Ni3Pt4Fe2 (C2/m, no. 12) was studied in PBEsol, where its N(E) within ~0.4 eV of EF equals 1.069 states/eV per atom, its spin polarisation in the vicinity of the Fermi level equals -31.84 % and its maximum local spin moment equals 3.018 Bohr magnetons.
A neutral O interstitial defect (O_i) in ordered Ag7Sn0.5Ge0.5 (Amm2, no. 38) (32-atom supercell) was studied in vdW-DF2, where its N(E) within ~0.4 eV of EF equals 0.287 states/eV per atom.
A Pt-for-Rh substitution (Pt_Rh) (site 1 of 3) in Co5Rh3Ru4 (P3m1, no. 156) (16.7% Pt doping) was studied in PBEsol, where its N(E) within ~0.4 eV of EF equals 1.174 states/eV per atom, its spin polarisation in the vicinity of the Fermi level equals -2.58 %, its net spin magnetization integrated over the cell equals 14.55 Bohr magnetons and its maximum local spin moment equals 1.831 Bohr magnetons.
Within LDA, PtRh2Ru (I4/mmm, no. 139) is found to have a N(E) within ~0.4 eV of EF of 1.197 states/eV per atom.
A Pb-for-Sn substitution (Pb_Sn) in SnHgLa4Ag2 (Pmmm, no. 47) (1/4 substitution) was studied in r²SCAN, where its N(E) within ~0.4 eV of EF equals 0.905 states/eV per atom.
Within HSE06, a C-for-N substitution (C_N) in AuTi3N (Cmcm, no. 63) (1/6 substitution) is found to have a N(E) within ~0.4 eV of EF of 0.509 states/eV per atom.
Within optPBE-vdW, an Y-for-Ta substitution (Y_Ta) in GaTa2C MAX phase (1/16 substitution) is found to have a N(E) within ~0.4 eV of EF of 0.374 states/eV per atom.
Within r²SCAN, RuNiCaGe2 (I-4m2, no. 119) is found to have a N(E) within ~0.4 eV of EF of 0.397 states/eV per atom.